Task: estimate the PBE result for Al2PAs (space group R3m).
Answer: enthalpy of formation -0.55 eV/atom

Q: What does PBE give for monoclinic AlCu2ScO4 (space group P2/m)?
A: The lowest ω_opt(Γ) (< 0 if imaginary) is 62.83 cm-1 and the mean high-frequency relative permittivity is 5.820.

Q: What does PBE give for monoclinic NbV2TiO8 (space group C2/m) (+2.4% (010) biaxial strain)?
A: The cell length a is 9.572 angstrom, the length of lattice vector b is 5.846 angstrom, the c lattice constant is 4.786 angstrom, the theoretical density is 4.596 g/cc, the ⟨dNN⟩ is 1.963 angstrom and the shortest center-to-vertex distance in the O coordination polyhedron is 1.953 angstrom.

Q: What does PBEsol0 give for trigonal AlIn3N4 (space group P3m1)?
A: The calculated band gap is 1.93 eV.

Q: What does PET-OMat-S (machine-learned potential) give for stannite copper cadmium tin sulfide (space group I-42m)?
A: The V/N is 21.7 Å3/atom.

Task: estimate the B3LYP result for monoclinic SnSSe (space group P2/m) (uniaxial [001] strain of +3%).
Answer: calculated minimum direct energy gap 1.939 eV

Q: What does r2SCAN give for hexagonal Al3TiC3 (space group P6_3/mmc) (+2% (0001) biaxial strain) (remark: doubtful: the average over energy may be far from the value at the Fermi level itself, and can even change the other way)?
A: The average DOS within approximately ±0.4 eV of the Fermi level is 0.229 states/eV per atom.

Q: What does PET-OMAD-S (machine-learned potential) give for hexagonal SiSn (space group P6_3mc)?
A: The V/N is 26.9 Å3/atom.

Task: estimate the LDA result for trigonal Zr3Sn3C4Ge2 (space group P3m1) (remark: doubtful: it includes the strain energy of another functional's geometry).
Answer: enthalpy of formation 0.25 eV/atom

Task: estimate the PBEsol result for ZrVMoSi6 (space group P2) (+1.6% biaxial strain in the (001) plane, other dimensions held).
Answer: ⟨dNN⟩ 2.553 angstrom, shortest center-to-vertex distance in the Mo coordination polyhedron 2.561 angstrom and longest Mo–neighbour distance in the first coordination sphere 2.793 angstrom

Task: estimate the r2SCAN+rVV10 result for hexagonal boron arsenide (space group P6_3/mmc) (-1.5% (0001) biaxial strain).
Answer: lowest ω_opt(Γ) (< 0 if imaginary) 27.01 cm-1

Q: What does rev-vdW-DF2 give for GeI4 (space group P-43m) (remark: without LO-TO splitting)?
A: The highest optical phonon frequency at Γ is 230 cm-1.

Task: estimate the PBE result for AlNbC2 (space group P63mc).
Answer: calculated minimum direct energy gap 0.421 eV

Q: What does PBE give for rhombohedral Hf4C3N (space group R-3m) (+0.5% (0001) biaxial strain)?
A: The average DOS within approximately ±0.2 eV of the Fermi level is 0.149 states/eV per atom, the strain energy is 1.012 meV atom⁻¹ and the average in-plane stress (tensile positive) is 2.722 GPa.

Q: What does GFN1-xTB (tight binding) give for trigonal Al6As5Sb (space group P3m1) (+1% (0001) biaxial strain)?
A: The strain energy is 1.669 meV atom⁻¹ and the average in-plane stress (tensile positive) is 1.189 GPa.

Task: estimate the r2SCAN result for a sheet of TaSn3Se8 (+3% biaxial strain in its plane).
Answer: ⟨dNN⟩ 2.668 angstrom, out-of-plane distance between the outermost atoms 3.045 angstrom, shortest center-to-vertex distance in the Sn coordination polyhedron 2.713 angstrom and longest Sn–neighbour distance in the first coordination sphere 2.789 angstrom

Q: What does PBEsol give for Pb3S2Se (space group P-3m1) (+0.75% uniaxial strain along [0001]) (remark: without LO-TO splitting)?
A: The highest optical phonon frequency at Γ is 228 cm-1.

Q: What does vdW-DF-C09 give for trigonal H2NiO2 (space group P-3m1) (+1.5% (0001) biaxial strain)?
A: The lowest ω_opt(Γ) (< 0 if imaginary) is 329.9 cm-1.

Task: estimate the PBEsol result for L21 FeCo2Ge.
Answer: V/N 11.4 Å3/atom

Task: estimate the GLLB-SC result for monoclinic zirconium tetrachloride (space group P2/c) (P = 6 GPa) (remark: doubtful).
Answer: harmonic mean of the directional hole effective masses 1.294 mₑ

Task: estimate the PBE result for hexagonal AuNaTe (space group P6_3/mmc) (uniaxial [0001] strain of +1%) (remark: without LO-TO splitting).
Answer: highest optical phonon frequency at Γ 123 cm-1

Task: estimate the HSE06@PBE result for monoclinic SiGe (space group Cm) (remark: doubtful: the step to a band edge, which was taken from another method's bands, may not hold here).
Answer: calculated minimum direct energy gap 0.938 eV

Experiment gives Sn3N4 (γ, spinel, Fd-3m) at ambient pressure a band gap of 1.6 eV (direct, approximate).
Task: estimate the r2SCANh result for hexagonal tin nitride (space group P6_3/m) (at 20 GPa, starting from the P63/m structure).
Answer: calculated band gap 1.96 eV

Task: estimate the SevenNet-l3i5 (machine-learned potential) result for trigonal tellurium (uniaxial [1-100] strain of -1.6%).
Answer: lowest ω_opt(Γ) (< 0 if imaginary) 55.81 cm-1

Q: What does PBEsol give for RhPd (space group P4/mmm) (-3.6% uniaxial strain along [110], other dimensions held)?
A: The average DOS within approximately ±0.2 eV of the Fermi level is 1.723 states/eV per atom, the ⟨vF⟩ is 3.638 10⁵ m/s, the strain energy is 21.99 meV atom⁻¹ and the σ_uniaxial (tensile > 0) is -14.09 GPa.

Q: What does BLYP+D3(BJ) give for B2NP (space group P-6m2)?
A: The average electron effective mass is 0.13 mₑ.

Task: estimate the RPBE result for Co3NiC2 (space group Pm).
Answer: enthalpy of formation 0.11 eV/atom

Task: estimate the PET-OMAD-S (machine-learned potential) result for tetragonal CoTi5Sb2 (space group I4/mcm) (+3% (100) biaxial strain).
Answer: V/N 17.4 Å3/atom

Q: What does r2SCAN+D3(BJ) give for monoclinic Ga6PAs5 (space group Cm) (-0.75% (001) biaxial strain)?
A: The harmonic mean of the directional hole effective masses is 0.129 mₑ.

Q: What does SCAN give for L10 PdFe (space group P4/mmm) (no spin)?
A: The average DOS within approximately ±0.4 eV of the Fermi level is 1.955 states/eV per atom.

Task: estimate the PBEsol result for tetragonal AgTi2 (space group I4/mmm) (-1% (001) biaxial strain).
Answer: average DOS within approximately ±0.2 eV of the Fermi level 0.766 states/eV per atom, ⟨vF⟩ 3.198 10⁵ m/s, strain energy 1.204 meV atom⁻¹ and average in-plane stress (tensile positive) -0.973 GPa

Experiment gives AlN (P63mc) a shear modulus of 126 GPa (ceramic, hot-pressed), a Young's modulus of 340 GPa, a C11 of 410 GPa (wurtzite, 300 K), a C12 of 149 GPa (wurtzite, 298 K), a C13 of 99 GPa (wurtzite, 298 K) and a C33 of 384.3 GPa (wurtzite).
Task: estimate the PET-OMat-S+D3(BJ) (machine-learned potential) result for wurtzite aluminum nitride.
Answer: GH 123.5 GPa, aggregate Young's modulus Y (VRH) 306.2 GPa, C11 383.7 GPa, C12 131.3 GPa, C13 91.64 GPa and C33 369.0 GPa